Calculated properties

At the PET-OMat-S (machine-learned potential) level, BiSnIn (I4mm) (remark: without LO-TO splitting) shows a maximum zone-center phonon frequency (no LO-TO splitting) of 101 cm^-1. At the MS1 level, ZnBa₃O₄ (Amm2) shows an electron effective mass m* of 0.45 m0. At the optB88-vdW level, Ga₂IrSc₅ (I4/mmm) (lattice parameters set to Ti₅IrGa₂ values) shows a DOS within ~0.2 eV of E_F of 0.988 states/eV per atom. At the HSE06 level, AgFe₄Hf (F-43m) shows a minimum optical phonon frequency ω_min at the Γ point (imaginary modes negative) of 124.8 cm^-1.